Calculated properties

1. OsHgAc2O8 [C2/m]: DFT-r2SCAN DOS effective mass md* of the conduction band 2.5 mₑ, effective DOS Nc (T = 300 K) 9.8e+19 cm⁻³, energy difference between the first and second conduction bands 0.26 eV, effective mass of holes 4.0 mₑ, m*_DOS,h 4.8 mₑ, NV (300 K) 2.6e+20 cm⁻³
2. CrBeNaS3 [Cmcm]: DFT-r2SCAN DOS effective mass md* of the conduction band 3.9 mₑ, effective DOS Nc (T = 300 K) 2e+20 cm⁻³, gap to the next-higher conduction band in the same spin channel 0.58 eV, effective mass of holes 1.5 mₑ, m*_DOS,h 5.0 mₑ, NV (300 K) 2.8e+20 cm⁻³
3. Pd2OF2 [I4_1/amd]: DFT-r2SCAN DOS effective mass md* of the conduction band 7.6 mₑ, effective DOS Nc (T = 300 K) 5.3e+20 cm⁻³, energy difference between the first and second conduction bands 0.82 eV, effective mass of holes 6.0 mₑ, m*_DOS,h 13 mₑ, NV (300 K) 1.1e+21 cm⁻³
4. Ba2Ag2CuMgF14 [C2/c]: DFT-r2SCAN DOS effective mass md* of the conduction band 13 mₑ, effective DOS Nc (T = 300 K) 1.2e+21 cm⁻³, gap to the next-higher conduction band in the same spin channel 0.00 eV, m*_DOS,h 15 mₑ, NV (300 K) 1.4e+21 cm⁻³, valence-band separation Ev1 − Ev2 within the VBM spin channel 0.00 eV